Calculated properties

low-density amorphous InGaZnO4 (5.53 g/cm³), Zn atom (bonded to 4 O; 3.31 Å from the defect) at an O vacancy holding one H (charge +1; as H on metal; the missing O was bonded to 3 In and 1 Ga; nearest metals Ga at 1.9 Å, In at 2.2 Å, In at 2.4 Å, In at 2.6 Å and Zn at 3.3 Å) by LAK on r2SCAN geometries (remark: such values missed their lab check; a learned potential made the glass; includes a lasting rearrangement of the glass) => quadrupole coupling C_Q of ⁶⁷Zn -26.3 MHz